Calculated properties

With BEEF-vdW, we obtain for H_i^{0} in Al4Zn4Ag3 (P-1, triclinic) (cell size N_atoms = 33) a density of states N(E) averaged over approximately EF ± 0.4 eV of 0.292 states/eV per atom.